Calculated properties

At the r2SCAN+rVV10 level, (2,4-dimethylpentadienyl)(ethylcyclopentadienyl)ruthenium adsorbed on a full inhibitor layer of butanethiol (bound by BuSH → C4H9S* + ½ H2; 5.7 per nm²), less one molecule per cell, on pristine Ru(0001) (1.57 nm² cell) shows a d$_{min}$(H_molecule–H_inhibitor) of 2.13 Å, a z-position of the precursor Ru relative to the top heavy atom of the undisturbed layer of 2.4 Å and a net Bader charge on the adsorbed molecule of 0.01 e.